Calculated properties

| Compound | Symmetry | System | Functional | Remark | Minimum first-shell coordination distance d_min of Ba [Å] |
|---|---|---|---|---|---|
| barium monoaluminate | C2, monoclinic | -2.4% uniaxial strain along [001] | DFT (PBEsol) | doubtful | 2.658 |